First-principles data

Compound; Symmetry; System; Method; Remark; Result
ZnY2Cu2; P4/mbm; -; r²SCAN+D3(BJ); doubtful; density of states N(E) averaged over approximately E_F ± 0.2 eV 0.753 states/eV per atom
AsAuCa; P-62m, #189; -; r²SCAN+D3(BJ); doubtful; density of states N(E) averaged over approximately E_F ± 0.2 eV 0.090 states/eV per atom
Mg2NY6; Fm-3m, #225; -1.6% biaxial strain parallel to (001); PBEsol+D3(BJ); -; "density of states N(E) averaged over approximately E_F ± 0.2 eV 1.157 states/eV per atom; energy relative to the unstrained structure 4.330 meV per atom; mean in-plane normal stress in the tension-positive convention -1.725 GPa"
strontium zinc oxide (SrZnO2); P4/mmm, #123; -; DFT (LDA); -; density of states N(E) averaged over approximately E_F ± 0.2 eV 0.087 states/eV per atom